First-principles data

mBJ predicts that SnAg2CaS4 [I-42m] has an electron effective mass of 0.44 m₀. PET-OMat-S (machine-learned potential) predicts that In5Ag [Cmmm] (remark: doubtful: it relaxed to a cell whose proportions differ from the given one's by over 8%) has a bulk elastic modulus of 36 GPa. r²SCAN predicts that LaNaK2F6 [I4/m] has an electron effective mass of 0.57 m₀. r²SCAN predicts that BaZrV2O8 [P-3m1] has a computed minimum direct energy gap of 3.402 eV. HSE gives Ti6CoPt [I4/mmm] (-2% biaxial strain in the (001) plane) a V/N of 15.4 Å³/atom. r2SCAN+D3(BJ) gives HfGeSeTe3 [Cmc2_1] (at 6 GPa) a longest Hf–neighbour distance in the first coordination sphere of 2.931 Å and a ΔV/V of -13.73 %. HISS gives AlSnIr2Fe2Ti2 [P-4m2] (-2% uniaxial strain along [110]) (remark: doubtful: the cells may be in different spin or electronic states, so their differences needn't come from the stated change) a V/N of 13.9 Å³/atom. r²SCAN predicts that PbFCl-type GdOCl (+3% uniaxial strain along [001]) has a V/N of 17.7 Å³/atom. r²SCAN gives Cd2SiTe4 [I-42m] a C13 of 23.08 GPa, a C33 of 33.89 GPa, a C44 of 19.63 GPa, a Poisson's ratio νH in the Hill approximation of 0.293, a polycrystalline longitudinal sound velocity of 2.870 km s⁻¹ and a transverse sound velocity vt of the polycrystalline aggregate of 1.552 km s⁻¹. PET-OMAD-S (machine-learned potential) gives SnBi4Te4 [C2/m] a Voigt–Reuss–Hill shear modulus of 12.92 GPa, an E_VRH of 32.63 GPa, a Poisson's ratio νH in the Hill approximation of 0.262, a polycrystalline longitudinal sound velocity of 2.231 km s⁻¹, a transverse sound velocity vt of the polycrystalline aggregate of 1.266 km s⁻¹ and a ΘD (elastic) of 130.0 K. GGA-PBEsol predicts that Al3As2Sb [Immm] (remark: without LO-TO splitting) has a highest optical phonon frequency at Γ of 293 cm-1. r2SCAN+D3(BJ) gives C4H3RuO4P [Cc] an enthalpy of formation of -0.54 eV atom⁻¹. GGA-PBEsol gives Rb4O8ICl3 [Imm2] (-2% uniaxial strain along [010]) a V/N of 20.0 Å³/atom. PET-MAD-S 1.6 (machine-learned potential) gives HgPbS2 [I-42d] (remark: without LO-TO splitting) a highest optical phonon frequency at Γ of 267 cm-1. HSE predicts that Ag4Pt4ScY3 [Cm] (+2.4% uniaxial strain along [100]) has a computed band gap of 0.00 eV. r²SCAN predicts that CdLi2Te2 [P2_1/m] (at 1 GPa) has a V/N of 26.1 Å³/atom. rVV10 predicts that HfNbSe3Te [Pm] has an enthalpy of formation of -0.87 eV atom⁻¹. r²SCAN gives Al4CoTa2 [Cm] a density ρ of 8.214 g cm⁻³, an average nearest-neighbour interatomic distance of 2.605 Å, an a-axis lattice constant of 10.58 Å, a lattice parameter b of 2.952 Å, a unit-cell edge length c of 6.999 Å and a lattice angle β of the conventional cell of 102.0 degrees. HSE predicts that TiMn2ZnO6 [R3] (+1.5% biaxial strain in the (0001) plane) has a strain perpendicular to the (0001) plane of -1.208 %. rVV10 predicts that C7H9N [Fdd2] (at 1 GPa) has a computed minimum direct energy gap of 3.877 eV. PET-OMat-S (machine-learned potential) predicts that AuHf4GeC2 [P-6m2] (-1.5% biaxial strain in the (0001) plane) has a V/N of 16.0 Å³/atom. HSE gives Hg3BeS4 [R3m] an a-axis lattice constant of 3.985 Å, a unit-cell edge length c of 40.06 Å, a density ρ of 6.682 g cm⁻³ and an average nearest-neighbour interatomic distance of 2.366 Å. r²SCAN gives Au3Nb5 [P4/mmm] a V/N of 17.6 Å³/atom. SevenNet-0 (machine-learned potential) predicts that Cu5Ag5Sn2 [Pmmm] has a Voigt–Reuss–Hill shear modulus of 15.52 GPa, an E_VRH of 44.05 GPa, a Poisson's ratio νH in the Hill approximation of 0.420, a polycrystalline longitudinal sound velocity of 3.483 km s⁻¹, a transverse sound velocity vt of the polycrystalline aggregate of 1.296 km s⁻¹ and a ΘD (elastic) of 172.4 K. HLE17 predicts that CdSiN2 [I-42d] has a hole effective mass mh* harmonically averaged over directions of 1.222 m₀. optB88-vdW predicts that MoHf2As6 [C222] (on the lattice of Nb2MoAs6) has a near-Fermi-level density of states (DOS, window half-width ≈ 0.2 eV) of 0.658 states/eV per atom. DFT-LDA predicts that Au2Cu7 [P-31m] has an enthalpy of formation of 0.03 eV atom⁻¹. r2SCAN+rVV10 predicts that MoSnSSe3 [Pm] has a V/N of 23.4 Å³/atom. mBJ predicts that pyrochlore Pt2Lu2O7 (-2.4% biaxial strain in the (111) plane) has a computed minimum direct energy gap of 2.762 eV. HSE gives ScLaY2S6 [C2/m] a computed minimum direct energy gap of 2.043 eV. PET-OMAD-S (machine-learned potential) gives IrSc2Mg [P4/mmm] (-0.5% biaxial strain in the (110) plane) a V/N of 19.6 Å³/atom. rVV10 predicts that PbRhZrLi [F-43m] has a Voigt–Reuss–Hill shear modulus of 47.47 GPa, an E_VRH of 124.5 GPa, a C11 of 149.7 GPa, a C12 of 89.68 GPa and a C44 of 64.52 GPa.